Q: What does r2SCAN-L give for ZnPd2In in Fm-3m?
A: The formation enthalpy is -0.50 eV per atom.

Task: estimate the HSE result for MoW2Ta2 in I4mm, tetragonal (uniaxial [100] strain of +3%).
Answer: electronic density of states near the Fermi level (within about 0.2 eV) 0.452 states/eV per atom, elastic strain energy 14.87 meV per atom and uniaxial stress (tension positive) 9.293 GPa

Task: estimate the r²SCAN result for CuNiV2 in P4/mmm, tetragonal.
Answer: formation enthalpy -0.03 eV per atom

Q: What does optPBE-vdW give for Zn3CdSe3Te in P3m1, trigonal (uniaxial [11-20] strain of +1.5%) (remark: without LO-TO splitting)?
A: The highest phonon wavenumber at q = 0 (without LO–TO splitting) is 211 cm-1.

Task: estimate the LDA result for VWZrN2 in Cc, monoclinic.
Answer: electronic density of states near the Fermi level (within about 0.2 eV) 0.506 states/eV per atom

Q: What does r²SCAN give for WMoHfC2 in R3m, rhombohedral?
A: The bulk resistivity × MFP, c direction is 10.66 10⁻¹⁶ Ω m².

Q: What does HSE give for MgAsTe in Pmn21, orthorhombic (remark: doubtful: it includes the strain energy of another functional's geometry)?
A: The formation enthalpy is -0.36 eV per atom.

Q: What does r²SCAN give for HfCu2Al in P63/mmc?
A: The electrical resistivity at 300 K is 21.5 μΩ-cm.

Task: estimate the HSE result for Zn4AuZr in P6/mmm, hexagonal.
Answer: electronic density of states near the Fermi level (within about 0.2 eV) 0.357 states/eV per atom, isotropic shear modulus μ (Hill approximation) 42.09 GPa, VRH Young's modulus 111.5 GPa, elastic constant C11 185.1 GPa, elastic constant C12 58.11 GPa and elastic constant C13 75.04 GPa

Q: What does rVV10 give for AgCN in P6mm, hexagonal (remark: doubtful: it relaxed to a cell whose proportions differ from the given one's by over 8%)?
A: The volume is 17.5 Å³/atom.

Q: What does HSE give for ordered Sr0.5Ba0.5F2 in R-3m, rhombohedral?
A: The theoretical direct band gap is 8.790 eV.

Q: What does MACE-MPA-0 (machine-learned potential) give for GaPtCa2O6 in R-3, rhombohedral (under 16 GPa) (remark: without LO-TO splitting)?
A: The highest phonon wavenumber at q = 0 (without LO–TO splitting) is 757 cm-1.

Task: estimate the GGA-PBEsol result for Al2Ga2In3Sb7 in R3m, rhombohedral.
Answer: elastic constant C44 22.19 GPa, Hill-averaged Poisson ratio 0.281, Vickers hardness (empirical model) 3.667 GPa, speed of sound (longitudinal, polycrystalline) 3.893 km s⁻¹, vt (polycrystal) 2.147 km s⁻¹ and Debye temperature derived from elastic moduli 226.0 K

Q: What does GFN1-xTB (tight binding) give for Al2In2NAs3 in P3m1, trigonal?
A: The volume is 21.2 Å³/atom.

Task: estimate the r²SCAN result for Ge2BiSbTe5 in Cm.
Answer: unit-cell parameter a 13.68 angstrom, b lattice parameter 6.130 angstrom, c 9.643 angstrom, ρ 6.257 g cm⁻³, mean distance to the closest neighbouring atom 2.813 angstrom and interaxial angle β in the conventional cell 133.0 °

Task: estimate the HSE result for VInSe2 in P-6m2, hexagonal (strained +2.25% in shear between [0001] and [1-100]).
Answer: lowest zone-centre optic mode frequency (negative when imaginary) 23.43 cm-1